Crystal; Space group; Case; Theory; Remark; Result
ZrPdAuIn; F-43m; (111)-plane biaxial strain: -2%; vdW-DF-C09; -; "density of states within about 0.2 eV of the Fermi energy 0.435 states/eV per atom; mean Fermi velocity ⟨vF⟩ 5.786 10⁵ m/s"
Y2MnAl4Ge2; I4/mmm; -; optPBE-vdW; -; "density of states within about 0.2 eV of the Fermi energy 0.547 states/eV per atom; spin polarization near EF -37.11 %; maximum site-projected spin moment 1.425 μB"
MoMn2Al5; I4/mmm; [100] axis strained uniaxially by -3%; DFT (PBEsol); -; "density of states within about 0.2 eV of the Fermi energy 0.569 states/eV per atom; spin polarization near EF -3.35 %; maximum site-projected spin moment 2.073 μB; strain energy per atom 4.359 meV/atom; uniaxial normal stress (compression negative) -3.419 GPa"
PtZn2Cu4; R3m; at the lattice parameters of NiZn2Cu4; DFT (PBEsol); -; density of states within about 0.2 eV of the Fermi energy 0.320 states/eV per atom
Cu4LiAl; C2/m; [001] axis strained uniaxially by +1%; HISS; doubtful: it relaxed to a cell whose proportions differ from the given one's by over 8%; "density of states within about 0.2 eV of the Fermi energy 0.224 states/eV per atom; strain energy per atom 0.335 meV/atom; uniaxial normal stress (compression negative) 0.695 GPa"
Ba2PbGeO6; P4/mmm; -; DFT (r2SCAN); -; density of states within about 0.2 eV of the Fermi energy 0.319 states/eV per atom
YFeIrSi2; I-4m2; (001)-plane biaxial strain: -2%; DFT (r2SCAN); -; "density of states within about 0.2 eV of the Fermi energy 0.455 states/eV per atom; strain energy per atom 13.98 meV/atom; ⟨σ∥⟩ (tension positive) -7.154 GPa"
TiPt2Al; Fm-3m; -; hybrid DFT (HSE06); -; "density of states within about 0.2 eV of the Fermi energy 0.596 states/eV per atom; mean Fermi velocity ⟨vF⟩ 5.304 10⁵ m/s"
InB4P3N2; R3m; -; GFN1-xTB (tight binding); -; density of states within about 0.2 eV of the Fermi energy 0.103 states/eV per atom
OsRhPtNi; Pmmm; -; MVS; -; "density of states within about 0.2 eV of the Fermi energy 1.420 states/eV per atom; mean Fermi velocity ⟨vF⟩ 3.218 10⁵ m/s"
La2Ir4GePb3; P-4m2; -; TM; -; density of states within about 0.2 eV of the Fermi energy 0.588 states/eV per atom
LaMnSb2; P4/nmm; -; PBEsol+SOC; -; "density of states within about 0.2 eV of the Fermi energy 0.972 states/eV per atom; maximum site-projected spin moment 3.286 μB; magnitude of the largest atomic orbital magnetic moment 0.060 μB"
K2TiN2; P-3m1; -1.2% biaxial strain in the (0001) plane; rev-vdW-DF2; -; "density of states within about 0.2 eV of the Fermi energy 0.443 states/eV per atom; strain energy per atom 2.893 meV/atom; ⟨σ∥⟩ (tension positive) -2.262 GPa"
MnCo2Ga3; P4/mmm; at the lattice parameters of MnCo2Al3; DFT (PBEsol); -; "density of states within about 0.2 eV of the Fermi energy 0.555 states/eV per atom; spin polarization near EF -4.80 %; maximum site-projected spin moment 2.133 μB"
Mn2Mo3Pt2Ni3; P4/mmm; -; AM05; -; "density of states within about 0.2 eV of the Fermi energy 0.881 states/eV per atom; spin polarization near EF -9.44 %; maximum site-projected spin moment 3.241 μB"
W2CoNi2Si4; P3m1; -; DFT (PBEsol); -; density of states within about 0.2 eV of the Fermi energy 0.324 states/eV per atom